Computed values

[EAM (force field)] AuAg (P-6m2), (11-20) surface, 7.1 Å film: surface energy σ = 1.1 J/m2